{"compound": "tetragonal SnTl2CaSe4", "space_group": "I-42m, #121", "method": "GGA-PBEsol", "harmonic average of the effective mass of holes over crystal directions [m₀]": 0.335, "c11 [GPa]": 44.54, "c12 [GPa]": 12.19, "c13 [GPa]": 19.01, "c33 [GPa]": 69.10}
{"compound": "tetragonal SnZrO4", "space_group": "I-4m2, #119", "system": "biaxially strained by +2.4% in the (001) plane", "method": "r2SCAN meta-GGA", "ε⊥ (normal to the (001) plane) [%]": -2.675}
{"compound": "CuNbO3", "space_group": "C2/m", "system": "+3% biaxial strain in the (100) plane", "method": "GGA-PBEsol", "remark": "doubtful", "mean high-frequency relative permittivity": 6.252, "static refractive index n(0) averaged over directions": 2.500}
{"compound": "orthorhombic CuTa2", "space_group": "Fmmm, #69", "method": "PET-OMat-S (machine-learned potential)", "softest optical mode frequency at q = 0 (negative if unstable) [cm^-1]": 85.87}
{"compound": "orthorhombic BiCaO2I", "space_group": "Cmcm, #63", "method": "HSE06 hybrid DFT", "calculated Eg [eV]": 3.78}
{"compound": "hexagonal VSTe", "space_group": "P-6m2, #187", "method": "LDA (VWN)", "net magnetization [μ_B/atom]": 0.18}
{"compound": "ZrTi2Ru", "space_group": "P4mm", "method": "r2SCAN meta-GGA", "mass per unit volume [g/cc]": 6.927, "mean nearest-neighbor separation [Å]": 2.746, "cell parameter a [Å]": 3.148, "unit-cell parameter c [Å]": 6.968, "mean distance between the titanium site and the 14 closest atoms [Å]": 3.022}
{"compound": "trigonal Au3FrS2", "space_group": "P-3m1, #164", "system": "cell parameters taken from FrAg3S2", "method": "r2SCAN meta-GGA", "softest optical mode frequency at q = 0 (negative if unstable) [cm^-1]": 32.02, "mean high-frequency relative permittivity": 5.252, "static refractive index n(0) averaged over directions": 2.292, "refractive index difference ne − no": -0.625}
{"compound": "rhombohedral ZrSnBr6", "space_group": "R-3, #148", "method": "AM05", "V/N [Å^3/atom]": 33.3}
{"compound": "orthorhombic Sn2Ni3Cu3", "space_group": "Fmmm, #69", "system": "biaxially strained by +1.5% in the (100) plane", "method": "PET-OMat-S (machine-learned potential)", "V/N [Å^3/atom]": 13.7}
{"compound": "tetragonal Pd8VTi", "space_group": "P4/m, #83", "method": "r²SCAN+SOC", "DOS within ~0.4 eV of EF [states/eV per atom]": 0.842, "largest single-site spin moment (m_max) [μB]": 1.913, "maximum absolute local orbital moment [μB]": 0.005}
{"compound": "tetragonal GaHgZnKSe4", "space_group": "I-4, #82", "method": "GGA-PBEsol", "remark": "doubtful: the cell and its end members may not have kept one structure", "energy of mixing ΔE_mix (reference states: KZn2GaSe4 and KHg2GaSe4, both in space group I-4) [meV atom⁻¹]": 0.155}